DFT results

## Pca2₁ HfO₂ with 18.8% Ti on the cation sites, zero external stress, one Hf₂₆Ti₆O₆₄ SQS supercell, one domain, index 1 for the long axis and 3 for the polar axis, pointing along P relative to fluorite
r2SCAN meta-GGA results
remark: not checked against measurements; functionals disagree widely
effective d33,f of a film clamped by its substrate, along c: -8.99 pm/V

## gas-phase reaction WCl4(OH)2 → WCl3(OH)2 + Cl
a collision-limit estimate on PBE0-D3(BJ) results
remark: not checked against measurements
upper limit of log10 k∞ (k∞ in s⁻¹) at 200 °C: -7.6
upper limit of log10 k∞ (k∞ in s⁻¹) at 300 °C: -3.2
upper limit of log10 k∞ (k∞ in s⁻¹) at 400 °C: -0.1

## pristine ruthenium (0001) substrate, C atom (in C2H5Zn; bonded to 3 H and C) of the adsorbed product of the step ZnEt2 → ZnEt* + Et*, adsorbate coverage of 0.99 per nm²
RPBE ΔSCF on r2SCAN+rVV10 geometries results
remark: not checked against measurements; the product may have lower forms; a charge-transfer final state, so the main line may lie higher
C 1s XPS chemical shift from C bound to 3 H and one C in gas-phase Zn(C2H5)2, with the work function of the surface before adsorption added: -1.26 eV

## non-crystalline InGaZnO₄ formed by cooling at 270 kelvin per picosecond, Ga atom (bonded to 5 O at 1.87 to 2.03 Å), defect-free, melt-quenched sample 1
r2SCAN meta-GGA results
remark: such values missed their lab check; a learned potential made the glass
⁷¹Ga C_Q: 12.6 MHz
EFG asymmetry parameter η: 0.40

## Al(CH₃)₂Cl* fragmentation step giving Al(CH₃)Cl* + CH₃* on an Cu(111) slab
optB88-vdW//rev-vdW-DF2 results
remark: the same calculation in rev-vdW-DF2 missed its lab check
barrier height from the adsorbed reactant to the transition state: 0.55 eV
Ea,app (from the gas-phase reactant): -0.54 eV

## zinc-blende GaAs (F-43m), vacancy of As, charge 0, spin 1/2, about Cs symmetry, nucleus: As with 4 Ga at 2.45 to 2.46 Å, 6.28 Å from the atom with the most spin, mean of 2 alike
r2SCAN on HSE06 geometries results
remark: this charge is never the stable one; the isotropic part lacks core polarization; in a test radical the isotropic part was over 25% off the all-electron value
⁷⁵As isotropic hyperfine coupling constant a_iso: 60.0 MHz
⁷⁵As anisotropic hyperfine constant b (A∥ = a + 2b): 5.38 MHz

## loss of F⁻ from GaFBr₂ on gas-phase electron attachment to leave neutral GaBr₂
ωB97M-V//ωB97X-D3(BJ) results
remark: not checked against measurements
Eth (thermochemical, 0 K): 1.74 eV

## 4H-SiC (P63mc) with B on 6.25% of the Si sites (3.0×10²¹ cm⁻³), periodic array of neutral dopants, site beside 4 C (hexagonal), at the undoped r2SCAN lattice, site symmetry 3m, no spin-orbit coupling
LAK on r2SCAN geometries results
remark: not checked against measurements; another form is close in energy, and other methods may prefer it
VBM position above EF in the charged, jellium-compensated undoped cell with the same hole count: 0.336 eV

## orthorhombic Pca2_1 ZrO₂ with Gd and Ge on 6.25% and 3.12% of the cation sites and compensating V_O on 1.56% of the O sites, cell relaxed to zero stress, single Zr₂₉Gd₂GeO₆₃ SQS, all units switched together via the tetragonal structure
r2SCAN+rVV10 results
remark: not checked against measurements
total energy change on polarization reversal with the dopant configuration frozen: 24.6 meV per formula unit
switched charge density along c divided by two (Ps): 43.3 μC cm⁻²

## gas-phase ion-pair formation e⁻ + VO(OMe)2 → V(OMe)2⁺ + O⁻ + e⁻
CCSD(T)//ωB97X-D3(BJ) results
remark: not checked against measurements; some of this molecule's thresholds have a large triples correction
Eth (thermochemical, 0 K): 12.01 eV

## W((CH3)3CN)(N(CH3)2)2 adsorbed on Si-terminated tetragonal WSi2(112)
r2SCAN+rVV10//rev-vdW-DF2 results
remark: the same calculation in rev-vdW-DF2 missed its lab check
formation energy taking W(s), CH₄(g), NH₃(g) and H₂(g) as the reference states: 4.67 eV

## decomposition of surface-bound SiHN(CH₃)₂ to surface-bound N(CH₃)₂ and SiH on silicon-terminated NbSi₂(101̄2)
harmonic transition-state theory on rev-vdW-DF2 results
remark: this method missed its lab check on barriers; the barrier may be too low, as DFT didn't follow the whole path
log₁₀ of the forward rate constant kf (s⁻¹) at 200 °C: 10.0
log₁₀ of the forward rate constant kf (s⁻¹) at 300 °C: 10.6
log₁₀ of the forward rate constant kf (s⁻¹) at 400 °C: 10.9
log10(k_rev/s⁻¹) at 300 °C, per site at unit coverages: 6.9